At the r2SCAN+rVV10 level, a C atom (in C5MoO5; bonded to O and Mo, and to 2 Co of the surface) of the adsorbed product of the step Mo(CO)6 → Mo(CO)5* + CO* on bare Co(0001) (coverage 1.19 per nm²) (remark: the product may have lower forms) shows a bond length C-O of 1.21 Å, a bond length C-Mo of 2.12 Å, a shortest bond length C-Co (to the surface) of 1.97 Å, a longest bond length C-Co (to the surface) of 2.29 Å and a height above the adsorbate-free surface's top heavy atom of 1.8 Å.